Calculations on Al2PAs [No. 26] (+1.5% [100] uniaxial strain) with PET-OMat-S (machine-learned potential) yield a mean lattice thermal conductivity at 300 K of 38.84 W/(m K) and a mean lattice thermal conductivity at 300 K with a single isotope of each element of 38.84 W/(m K).

With PET-OMAD-S (machine-learned potential), we obtain for Mg2STe [P3m1] a mean lattice thermal conductivity at 300 K of 7.905 W/(m K), a lattice thermal conductivity across the c axis at 300 K of 8.631 W/(m K), a lattice thermal conductivity along the c axis at 300 K of 6.452 W/(m K) and a mean lattice thermal conductivity at 300 K with a single isotope of each element of 8.190 W/(m K).